DFT results

Within r2SCAN meta-GGA, Bi4FeS7 in C2/m is found to have a distance to the convex hull of 31 meV/atom, a density ρ of 6.31 g/cm^3 and a ΔE$_{f}$ with SOC of -0.308 eV atom⁻¹.